Calculations on Ta₃V₃B₄ in Amm2 with DFT-r2SCAN yield a mean Bader basin volume (Ta) of 13.1 Å³, a mean Bader basin volume (V) of 10.1 Å³ and a mean Bader basin volume (B) of 10.6 Å³.
Calculations on BaCu₆Te₆Se in P2 with DFT-r2SCAN yield a computed band gap with spin-orbit coupling of 0.00 eV.
With DFT-r2SCAN, we obtain for TiRuPtZn in F-43m a nearest neighbours (Ru–Zn) of 2.64 Å and a nearest neighbours (Ti–Pt) of 2.64 Å.
With DFT-HSE06, we obtain for ErYO₂Se in P3m1 (remark: 4f levels left out) a computed least direct gap of 3.32 eV.
Calculations on KCdP3O9 in P-6c2 with DFT-r2SCAN yield an energy of formation of -2.28 eV/atom.
Calculations on Ba2AsBr in R-3m with r2SCAN+rVV10 yield an electron density of states mass of 1.1 m_e, an effective density of conduction states at 300 K of 2.9e+19 per cm³, a distance to the next conduction band of 2.02 eV, a hole mass of 3.1 m_e, a hole density of states mass of 9.6 m_e and an effective density of valence states at 300 K of 7.4e+20 per cm³.
With r2SCAN+rVV10 shifted to the HSE06 gap, we obtain for C₈H₁₄Br₂N₂O₂ in P2₁/c a refractive index at long wavelengths of 1.66, an electronic permittivity of 2.77, a refractive index at 589 nm of 1.69, a birefringence at long wavelengths of 0.171, a birefringence at 589 nm of 0.186 and a Abbe number of 46.
Calculations on La₂Pd₂Ge in C2/c with DFT-r2SCAN yield a shear modulus of 26.2 GPa, a Young's modulus of 71.5 GPa, a Poisson ratio of 0.36, a density of 8.27 g/cm³, a hydrostatic bulk modulus of 87.3 GPa and a universal anisotropy index of 0.80.
Calculations on Y₃CuTe₂ in C2/m with r2SCAN+rVV10 yield a shear modulus of 26.3 GPa, a Young's modulus of 69.1 GPa, a Poisson ratio of 0.32, a density of 5.95 g/cm³, a hydrostatic bulk modulus of 62.8 GPa and a universal anisotropy index of 2.1.
Calculations on BaCeNiSe4 in P21/m with r2SCAN+rVV10 yield a volume of 26.0 Å³/atom.
Calculations on Ti₂Fe₂CoIrAl₂ in P4̄m2 with DFT-r2SCAN yield a volume of 12.6 Å³/atom.
With r2SCAN+rVV10, we obtain for La₈AsP₃Te₄ in R3̄m a states at the Fermi level per eV per atom of its element (Te 5p) of 0.075.
Calculations on PdCu₃Au₃ in R3̄ with DFT-r2SCAN yield a field gradient Vzz (Pd) of 0.81 ×10²¹ V/m², a field gradient's asymmetry (Pd) of 0.00, a quadrupole coupling size (Pd) of 13.0 MHz, a highest NQR line (Pd) of 3.89 MHz, a field gradient Vzz (Cu) of 1.46 ×10²¹ V/m² and a field gradient's asymmetry (Cu) of 0.68.
Calculations on ZnHfO₃ in R3̄c with DFT-r2SCAN yield a bulk over shear modulus of 2.28, a longitudinal sound speed of 6.27 km/s, a transverse sound speed of 3.30 km/s, a mean sound speed of 3.69 km/s, a Debye temperature of 483 K and a minimum lattice thermal conductivity of 1.4 W/(m K).
Calculations on SbO2F in Cc with r2SCAN+SOC yield a r2SCAN gap with the coupling of 2.19 eV.
Calculations on MnGa₂Cl₈ in Pc with r2SCAN+U+rVV10 shifted to the HSE06 gap yield an onset of direct absorption at 1 per μm of 5.59 eV, a computed onset above band gap of 0.42 eV, an onset of direct absorption at 10 per μm of 6.06 eV, a direct absorption at 589 nm of 0.00 per μm and an efficiency of an ideal solar cell 0.5 μm thick by direct absorption of 0.0 %.